Task: estimate the r2SCAN meta-GGA result for In2 Ni2 Pd1 [P3m1, #156].
Answer: bulk modulus 124 GPa

Task: estimate the DFT (PBEsol) result for TiSb [P213].
Answer: bulk modulus 116 GPa

Task: estimate the PET-MAD-S 1.6 (machine-learned potential) result for Al5 Ga3 N7 P1 [P3m1, #156].
Answer: bulk modulus 171 GPa

Q: What does DFT (PBEsol) give for Ni4 Pd1 Pt3 [P4mm, #99]?
A: The bulk modulus is 242 GPa.

Q: What does EAM (force field) give for Co4 Mo1 Ti5 [P4/mmm, #123]?
A: The bulk modulus is 134 GPa.

Q: What does r2SCAN meta-GGA give for Al1 Au1 Sc2 [P4/mmm, #123] (fixed Sc2AuIn cell)?
A: The bulk modulus is 68 GPa.

Task: estimate the PET-OMat-S (machine-learned potential) result for Mn4 Nb5 W1 [P4/mmm, #123].
Answer: bulk modulus 211 GPa

Q: What does PET-OMat-S (machine-learned potential) give for TaMo2CN2 [P3m1]?
A: The bulk modulus is 337 GPa.